When the H_i–C_N complex in w-AlN (charge -1, spin 1/2, about Cs symmetry, nucleus: Al with 4 N at 1.85 to 1.90 Å, 4.06 Å from the atom with the most spin, mean of 2 alike) is calculated with DD-PBE0 on HSE06 geometries (remark: this charge is never the stable one), the e²qQ/h of ²⁷Al is -2.97 MHz and the local spin population from Voronoi analysis is 0.005 electrons.
When the point defect Al_i in corundum (Al2O3) (charge 0, spin 1/2, about C3 symmetry, nucleus: Al with 3 O at 1.80 Å and 1 Al at 2.24 Å, part of the defect, 2.42 Å from the atom with the most spin) is calculated with r2SCAN on HSE06 geometries (remark: the state is in doubt), the e²qQ/h of ²⁷Al is -25.3 MHz and the local spin population from Voronoi analysis is 0.308 electrons.